{"formula": "aqueous cleavage of the As-O bond of As(OH)2-OAs(OH)2 (a cluster model of the native oxide of a III-V compound of As) by OH⁻", "case": "1 M etchant, 3 more waters treated explicitly, associative channel", "xc": "r2SCAN-D4/SMD//B3LYP-D4", "remark": "this method missed its lab check; the change with temperature is unreliable", "log10 of the Eyring rate per bond in s⁻¹ (80 °C, 1 mol/L of etchant)": 5.9}
{"formula": "Al", "sg": "Fm3̄m", "case": "vacancy-mediated migration of tungsten, substitutional on the Al site, paired with V_Al", "xc": "r2SCAN", "magnetic moment of W (in the lowest state) [μB]": 0, "relaxation volume (in the lowest state) [Å³]": -7.7, "shortest W-Al distance (in the lowest state) [Å]": 2.77}
{"formula": "LaF₃(0001) surface", "case": "ligand transfer F* + SOCl2 → Cl* + SOFCl, which hands Cl to a top La atom (originally bonded to 9 F), surface area of 1.33 nm² per cell", "xc": "ωB97M-V//r2SCAN+rVV10", "remark": "r2SCAN+rVV10 missed its lab check on barriers; a lower path may exist", "activation barrier (from the adsorbed state) [eV]": 1.73, "transition-state energy (relative to the separated reactants) [eV]": 0.93, "reverse barrier (from the adsorbed products) [eV]": 1.86, "overall barrier (largest rise from any state to a later one, desorption included) [eV]": 1.73}
{"formula": "Al at the coincidence interface of Ru(0001) with Si-terminated 3C-SiC(111)", "case": "one solute atom per 0.76 nm², matched at 4:3 surface cells, rotated by 30°, SiC strained by 1.4% and 1.4%", "xc": "PBEsol", "remark": "not checked against measurements; an idealized interface, with no sites tried inside the SiC", "segregation energy from a substitutional site in bulk Ru (negative if bound) (most stable site) [eV]": -0.58}
{"formula": "reaction Ni(CH2CHCH2)(Cp)* → Ni(cyclo[CCHCHCHCH])(CH2CHCH2)* + H* on Ni-terminated δ-Ni2Si(100) (axes b < a < c) precovered with 13.4 Si per nm²", "case": "in-plane cell area 1.05 nm²", "xc": "rev-vdW-DF2", "remark": "this method missed its lab check on clean surfaces' barriers; the surface itself rearranges; DFT didn't follow the whole path", "activation barrier from the adsorbed reactant [eV]": 1.13, "energy of the transition state relative to the gas-phase reactant [eV]": -1.14}
{"formula": "intermediate of the gas-phase ligand exchange Sc(Me-amd)Cp2 + SiH2Cl2 → ScCp2Cl + SiH2ClN(C(CH3)(NCH3))(CH3)", "case": "singlet, with both the old and the new bonds; Me-amd: N,N'-dimethylacetamidinate", "xc": "PBE0-D3(BJ)//ωB97X-D3(BJ)", "remark": "not checked against measurements", "enthalpy at 298 K relative to the separated reactants [kJ/mol]": -8.5}
{"formula": "CH2CH2OH adsorbed on Mo(110) precovered with 1.1 PhMe per nm²", "case": "1.75 nm² cell", "xc": "RPBE//rev-vdW-DF2", "remark": "the same calculation in rev-vdW-DF2 missed its lab check on clean surfaces", "formation energy (against CH4(g), H2O(g) and H2(g)) [eV]": 2.26}
{"formula": "In-Zn-O in the amorphous phase (In:Zn at. ratio 1:2)", "case": "O atom (bonded to 1 In and 3 Zn; 1.74 Å from the defect) at interstitial H (charge -1; as a hydroxyl; nearest metals Zn at 2.4 Å, Zn at 2.4 Å, Zn at 2.4 Å, Zn at 2.4 Å and In at 2.5 Å)", "xc": "LAK on r2SCAN geometries", "remark": "such values missed their lab check; a learned potential made the glass; it may ionize in a larger cell; metals trap two of the electrons, and in HSE06 such forms are almost never as stable as charge +1", "quadrupole coupling C_Q of ¹⁷O [MHz]": 2.25}
{"formula": "near-interface P_Si in the HfSiO₄/Si(001) system", "case": "3.2 Å into the silicon from its upper (001) interface with HfSiO₄ (interface 1)", "xc": "HSE06", "remark": "one site in one model; shallow levels aren't counted", "stable charge with the Fermi level at the VBM of Si [e]": 1, "stable charge with the Fermi level at the CBM of Si [e]": 0.00}
{"formula": "a Si dangling bond (backed by two Si and one O) near the interface of HfO2 on Si(001)", "case": "0.4 Å into the Si from interface 1, the upper (001) face of Si against HfO2, total charge 0, reaction: Si-H + H2O → Si-OH + H2", "xc": "RPBE + transition-state theory with a kT/h prefactor", "remark": "one path at one site in one model; more than one step, with one saddle converged; the reactants have a lower arrangement; the start differs between HSE06 and r2SCAN; not checked against measurements", "log10 of the zero-point-corrected forward rate per second (at 125 °C)": 0.3, "log10 of the zero-point-corrected forward rate per second (at 400 °C)": 5.7}
{"formula": "ZnO", "case": "V_Zn-N_O complex, charge +1, C1 symmetry, local vibrational mode: the highest of 3, mainly a stretch of O-N", "xc": "PBEsol at r2SCAN's lattice", "remark": "its lab check passed, but had no case like this; the defect's name may not fit its relaxed structure", "harmonic wavenumber [cm-1]": 1436}
{"formula": "wurtzite AlN", "sg": "P63mc", "case": "S on N's site next to a vacancy of Al, net spin 1 μB at charge -1 and 0 μB at charge -2", "xc": "DD-r2SCAN", "remark": "such barriers missed their lab check, and real ones can be far lower", "classical capture barrier from the configuration-coordinate curves (electron capture at charge -1) [eV]": 2.20, "Marcus capture barrier (electron capture at charge -1) [eV]": 2.21, "Marcus capture barrier (hole capture at charge -2) [eV]": 1.43}
{"formula": "a-SiO₂ terminated by OH at an areal density of 4.1 nm⁻²", "case": "band of the bend of OH bonded to Si (mixed with the Si-O stretch of OH bonded to Si; motion of the slab's own bonds; one mode per cell) at the reacting site after the step O-H* + O-Ru(EtCp)* → (O)2Ru* + EtCpH (earlier: Ru(EtCp)(dmpd) binds at O-H and loses dmpd as Hdmpd; dmpd = 2,4-dimethylpentadienyl), in-plane cell area of 1.5 nm²", "xc": "rev-vdW-DF2", "remark": "such values missed their lab check in r2SCAN+rVV10; one small patch, and a learned potential made the glass; the product may have lower forms", "harmonic wavenumber [cm-1]": 818}
{"formula": "gas-phase formation of Pt(CH₃)Br(CO)₂ and CH₄ from Pt(CH₃)₂(CO)₂ and HBr by protonolysis", "xc": "ωB97X-D3(BJ)", "reaction entropy at 298 K and 1 bar [J/(mol K)]": -10.2, "zero-point contribution to the reaction enthalpy [kJ/mol]": 8.2}
{"formula": "a free-standing (010) film of 6 cation layers cut from non-polar orthorhombic (Pbcn) HfO2", "case": "indexed on a 4.9 × 5.7 × 5.2 Å cell, with 1 H2O taken up on each face per 25 Å² cell", "xc": "HSE06 on r2SCAN+rVV10 geometries", "remark": "not checked against measurements; it may have no barrier to the lower form; sensitive to the arrangement of H; only metastable; the k-mesh can miss a band edge", "electron affinity (from the bulk band edge, mean of both faces) [eV]": 1.50}
{"formula": "t-ZrO₂ (101) slab in vacuum (P42/nmc, 6 cation layers)", "case": "indexed on a 3.6 × 3.6 × 5.2 Å cell, with 2 H2O taken up on each face, doped with 1 Al for Zr and 1 interstitial H per 45 Å² cell, dopants in the second cation layer", "xc": "r2SCAN+rVV10", "remark": "not checked against measurements; sensitive to the arrangement of H; the k-mesh can miss a band edge", "ionisation energy (face near the dopants) [eV]": 6.71, "ionisation energy (far face) [eV]": 6.80, "electron affinity (face near the dopants) [eV]": 2.16, "electron affinity (far face) [eV]": 2.25, "computed band gap (counting any surface states) [eV]": 4.55}